Calculations on ZrN (Fm-3m, no. 225) (under a constant hydrostatic pressure of 8 GPa, in tension along [111], other stresses relaxed, stress and strain counted from the hydrostatic state) with PBEsol (remark: not checked against measurements; in r2SCAN an instability sets in before the peak) yield an ideal tensile strength σ_ideal at the first Cauchy stress maximum of 103.4 GPa and a nominal tensile strain at the stress maximum of 42.5 %.
Calculations on ordered Ga-for-Cu substitution (1 per 16 Cu sites) in Cu (Fm-3m, no. 225) (neutral Cu15Ga cell of symmetry Im-3m, in tension along [110], other stresses relaxed) with PBEsol (remark: not checked against measurements; earlier instabilities weren't tested) yield an ideal tensile strength σ_ideal at the first Cauchy stress maximum of 5.17 GPa, a nominal tensile strain at the stress maximum of 7.5 % and a solute-induced relative change in the host's ideal strength in tension of -8.9 %.
Calculations on ordered Ca-for-Ru substitution (1 per 16 Ru sites) in Ru (P6₃/mmc, no. 194) (neutral Ru15Ca cell of symmetry P-6m2, in tension along [0001], other stresses relaxed) with r2SCAN (remark: not checked against measurements; run without spin, though a magnetic state lies lower at the highest stress; earlier instabilities weren't tested; the pure host has one before its peak) yield an ideal tensile strength σ_ideal at the first Cauchy stress maximum of 28.1 GPa, a nominal tensile strain at the stress maximum of 17.5 % and a solute-induced relative change in the host's ideal strength in tension of -38.2 %.
Calculations on an ordered alloy with Al on 1 of 16 Ge sites in Ge (Fd-3m) (neutral Ge15Al cell of symmetry F-43m, in tension along [111], other stresses relaxed) with RPBE (remark: not checked against measurements; earlier instabilities weren't tested) yield an ideal tensile strength σ_ideal at the first Cauchy stress maximum of 11.3 GPa, a nominal tensile strain at the stress maximum of 17.5 % and a solute-induced relative change in the host's ideal strength in tension of 3.3 %.